First-principles data

ωB97X-D3(BJ) predicts that gaseous Co(CO)2(NO)(NMe3)⁺ (doublet, cation of: dicarbonyl(nitrosyl)(trimethylamine)cobalt) has a stockholder (Hirshfeld) charge on Co of 0.18 e, a lowest carbonyl ligand Hirshfeld charge q(CO) of 0.15 e, a most positive carbonyl ligand charge (Hirshfeld) of 0.16 e, a summed Hirshfeld atomic charges of the NO ligand of 0.12 e, a Hirshfeld q(NMe3) of 0.38 e and an unpaired spin population on cobalt from Hirshfeld analysis of 1.75.